First-principles data

Within LDA, SnPbGe2Se4 (Pm) is found to have an electron effective mass of 0.24 electron masses. Within revPBE, Ba₂InNbO₆ (No. 123) (remark: doubtful: the gap is so narrow that the bands may be inverted) is found to have an electron effective mass of 0.44 electron masses. Within MS2, GaAl7As4Sb4 (Cm) (+3% biaxial strain in the (100) plane, other dimensions held) is found to have an electron effective mass of 0.13 electron masses. SnPbSSe (Pm) (-1.5% uniaxial strain along [010]) was studied in LDA, where its electron effective mass equals 0.13 electron masses. O₂Si (No. 46) (+0.5% (001) biaxial strain) was studied in revPBE+D3 (remark: doubtful: it relaxed to a cell whose proportions differ from the given one's by over 8%), where its electron effective mass equals 1.20 electron masses. Experimentally, O2Si (amorphous) has an electron mass of 0.5 m_e (film, tunnelling effective mass, thermally grown thin oxide, Fowler-Nordheim tunnelling). C₂Mg₂O₃Se₃ (No. 5) was studied in r2SCAN (remark: doubtful), where its electron effective mass equals 1.93 electron masses. Within WC, As₄Ga₅P (No. 82) is found to have an electron effective mass of 0.04 electron masses. Within r2SCAN, GaO₇PSr₃ (No. 186) (at the lattice parameters of Ba₃GaPO₇) is found to have an electron effective mass of 0.47 electron masses.